{"compound": "HfNbO4", "space_group": "No. 166", "system": "(0001) biaxial strain, ε = -3%", "method": "PBEsol", "relative change in the (0001) interplanar spacing [%]": 3.984}
{"compound": "VSnS4", "space_group": "P3m1", "system": "-0.5% biaxial strain in the (0001) plane", "method": "PBE+D3(BJ)", "relative change in the (0001) interplanar spacing [%]": 0.309}
{"compound": "HfVPtTe6", "space_group": "No. 156", "system": "(0001) biaxial strain, ε = +1.5%", "method": "PBE+D3(BJ)", "relative change in the (0001) interplanar spacing [%]": -1.201}
{"compound": "tungsten disulfide", "space_group": "No. 194", "system": "(0001) biaxial strain, ε = -1.2%", "method": "PBE+D3(BJ)", "relative change in the (0001) interplanar spacing [%]": 0.406}
{"compound": "MoSSe", "space_group": "No. 156", "system": "(0001) biaxial strain, ε = +0.75%", "method": "PBE+D3(BJ)", "relative change in the (0001) interplanar spacing [%]": -0.278}
{"compound": "rhombohedral BaTiO3", "space_group": "R3m", "system": "-1.5% biaxial strain in the (0001) plane", "method": "PBE", "relative change in the (0001) interplanar spacing [%]": 0.410}
{"compound": "ordered GeS0.8Se1.2", "space_group": "No. 164", "system": "(0001) biaxial strain, ε = +1.2%", "method": "rev-vdW-DF2", "relative change in the (0001) interplanar spacing [%]": -1.162}
{"compound": "MnNiP", "space_group": "No. 189", "system": "(0001) biaxial strain, ε = +1.5%", "method": "LDA", "relative change in the (0001) interplanar spacing [%]": -1.688}
{"compound": "ordered LiTa0.5Nb0.5S3", "space_group": "No. 146", "system": "(0001) biaxial strain, ε = -2%", "method": "PBE", "relative change in the (0001) interplanar spacing [%]": 1.496}
{"compound": "AsRuO3", "space_group": "No. 160", "system": "(0001) biaxial strain, ε = -0.8%", "method": "LDA", "relative change in the (0001) interplanar spacing [%]": 1.340}
{"compound": "shandite-type Rh3Pb2S2", "system": "(0001) biaxial strain, ε = +1%", "method": "PBEsol", "relative change in the (0001) interplanar spacing [%]": -0.777}
{"compound": "VSiC2", "space_group": "P3m1", "system": "+0.8% biaxial strain in the (0001) plane", "method": "PBEsol", "relative change in the (0001) interplanar spacing [%]": -0.610}
{"compound": "Cs2NaCoF6", "space_group": "No. 166", "system": "(0001) biaxial strain, ε = -0.5%", "method": "PBEsol", "relative change in the (0001) interplanar spacing [%]": 0.368}
{"compound": "wurtzite BP", "space_group": "P63mc", "system": "-1% biaxial strain in the (0001) plane", "method": "r2SCAN", "relative change in the (0001) interplanar spacing [%]": 0.086}
{"compound": "AlB4N4P", "space_group": "No. 160", "system": "(0001) biaxial strain, ε = -0.75%", "method": "PBE", "relative change in the (0001) interplanar spacing [%]": 0.275}
{"compound": "TaMoS4", "space_group": "P-6m2", "system": "+0.5% biaxial strain in the (0001) plane", "method": "PBE+D3(BJ)", "relative change in the (0001) interplanar spacing [%]": -0.119}